{"formula": "SnCdNa2Se4", "sg": "C2/m", "case": "(010) in-plane biaxial strain of -1.5%", "xc": "DFT-PBEsol", "volume [Å³ per atom]": 23.2}
{"formula": "In2Y3N5", "sg": "R-3m", "xc": "DFT-PBE", "remark": "without LO-TO splitting", "highest zone-center phonon frequency [cm⁻¹]": 552}